Calculated properties

| Formula | Space group | Case | Theory | Median MFP of heat-carrying phonons [nm] | Median speed of heat-carrying phonons [km s⁻¹] | Median relaxation time τ of the heat carriers [ps] |
|---|---|---|---|---|---|---|
| aluminium nitride | R3m | absolute temperature 300 K | r2SCAN | 170 | 6.0 | 28 |
| CuInCr4Se8 | F-43m | absolute temperature 300 K | r2SCAN | 85 | 2.3 | 32 |